{"formula": "strontium titanate", "sg": "R3c, No. 161", "xc": "DFT-PBEsol", "remark": "doubtful: the cell is unstable against strain in DFT", "elastic constant C11 [GPa]": 127.1, "elastic constant C12 [GPa]": 288.5, "elastic constant C13 [GPa]": 78.55, "elastic constant C33 [GPa]": 272.5, "elastic constant C44 [GPa]": 44.44}
{"formula": "ZrS3", "sg": "Cmcm", "xc": "rev-vdW-DF2", "volume [Å³/atom]": 21}